crystal	case	functional	remark	result
amorphous In-Ga-Zn-O (In:Ga:Zn = 3:1:2)	O atom (bonded to 4 In; 3.81 Å from the defect) at an O vacancy (charge +2; the missing O was bonded to 1 In, 2 Ga and 1 Zn; nearest metals Zn at 2.2 Å, Ga at 2.3 Å, Ga at 2.4 Å, In at 2.5 Å and Zn at 3.4 Å)	HSE06 on r²SCAN geometries	such values missed their lab check; a learned potential made the glass	quadrupole coupling C_Q of ¹⁷O -2.31 MHz
amorphous ternary oxide containing indium and gallium in a mole ratio of 1 to 5	O atom (bonded to 1 In and 2 Ga; 3.85 Å from the defect) at an O vacancy holding one H (charge -1; as H on metal; the missing O was bonded to 4 Ga; nearest metals Ga at 1.4 Å, Ga at 1.8 Å, Ga at 2.3 Å, Ga at 2.5 Å and Ga at 3.3 Å)	HSE06 on r²SCAN geometries	such values missed their lab check; a learned potential made the glass; it may ionize in a larger cell; metals trap two of the electrons, and in HSE06 such forms are almost never as stable as charge +1	quadrupole coupling C_Q of ¹⁷O 5.10 MHz
amorphous ternary oxide containing gallium and zinc in a mole ratio of 1 to 1	O atom (bonded to 1 Ga and 2 Zn; 2.60 Å from the defect) at interstitial H (charge -1; as H on metal; nearest metals Zn at 1.6 Å, Zn at 2.0 Å, Zn at 3.2 Å, Ga at 3.2 Å and Zn at 3.5 Å)	HSE06 on r²SCAN geometries	such values missed their lab check; a learned potential made the glass; usually not the lowest form at this charge	quadrupole coupling C_Q of ¹⁷O 5.45 MHz
amorphous ternary oxide containing gallium and zinc in a mole ratio of 1 to 2	O atom (bonded to 2 Ga and 1 Zn; 3.58 Å from the defect) at interstitial H (charge +1; as a hydroxyl; nearest metals Zn at 2.3 Å, Zn at 2.4 Å, Ga at 2.6 Å, Zn at 2.7 Å and Zn at 3.1 Å)	DFT-r2SCAN	such values missed their lab check; a learned potential made the glass; includes a lasting rearrangement of the glass	quadrupole coupling C_Q of ¹⁷O 3.91 MHz; field-gradient asymmetry η 0.37
amorphous In-Ga-Zn-O (In:Ga:Zn = 1:1:2)	O atom (bonded to 1 In and 2 Ga; 3.18 Å from the defect) at an O vacancy (charge 0; the missing O was bonded to 1 Ga and 2 Zn; nearest metals Zn at 1.6 Å, Ga at 1.6 Å, Zn at 2.1 Å, Zn at 3.3 Å and Ga at 3.3 Å)	DFT-r2SCAN	such values missed their lab check; a learned potential made the glass; includes a lasting rearrangement of the glass	quadrupole coupling C_Q of ¹⁷O 5.91 MHz; field-gradient asymmetry η 0.07
amorphous InGaZnO4 (cooled at 270 K/ps)	O atom (bonded to 1 In and 2 Zn; 3.03 Å from the defect) at interstitial H (charge -1; as a hydroxyl; nearest metals In at 2.4 Å, In at 2.6 Å, Zn at 2.6 Å, Zn at 2.8 Å and Ga at 2.9 Å)	DFT-r2SCAN	such values missed their lab check; a learned potential made the glass; it may ionize in a larger cell; metals trap two of the electrons, and in HSE06 such forms are almost never as stable as charge +1; includes a lasting rearrangement of the glass	quadrupole coupling C_Q of ¹⁷O 5.05 MHz; field-gradient asymmetry η 0.45
amorphous In-Ga-Zn-O (In:Ga:Zn = 5:1:3)	O atom (bonded to 2 In and 2 Zn; 3.58 Å from the defect) at an O vacancy holding two H (charge +2; as one H on metal and a hydroxyl; the missing O was bonded to 2 In and 2 Zn; nearest metals In at 1.9 Å, Zn at 2.1 Å, Zn at 2.2 Å, In at 2.6 Å and Zn at 3.7 Å)	LAK on r²SCAN geometries	such values missed their lab check; a learned potential made the glass	quadrupole coupling C_Q of ¹⁷O 2.66 MHz
amorphous ternary oxide containing indium and zinc in a mole ratio of 1 to 3	O atom (bonded to 1 In and 3 Zn; 2.75 Å from the defect) at an O vacancy holding two H (charge +2; as one H on metal and a hydroxyl; the missing O was bonded to 3 In and 1 Zn; nearest metals Zn at 1.7 Å, In at 2.0 Å, In at 2.6 Å, In at 3.0 Å and In at 3.6 Å)	LAK on r²SCAN geometries	such values missed their lab check; a learned potential made the glass	quadrupole coupling C_Q of ¹⁷O 3.36 MHz